DFT results

With PBEsol, we obtain for the band of the O-H stretch of weakly hydrogen-bonded OH bonded to Hf and Si (one mode per cell) at the reacting site after the step Ge-O-H* + Hf(NMe2)4 → Ge-O-Hf(NMe2)3* + HNMe2 (earlier: GeCl4 binds at O-H and loses Cl as HCl, then H2O replaces the grafted group's Cl with OH, releasing HCl (three times)) on alpha-cristobalite SiO₂ (101) surface carrying 4.9 × 10¹⁴ single silanols/cm² (cell area 1.6 nm²) (remark: the product may have lower forms) an average length of the bonds undergoing the stretching vibration of 0.983 Å.